{"formula": "MnCo3Ga2", "sg": "P4/mmm", "xc": "PBEsol+DMFT", "largest long-lived d-shell local moment in the paramagnetic state [μ_B]": 3.258, "largest unscreened (instantaneous) d-shell local moment [μ_B]": 3.479}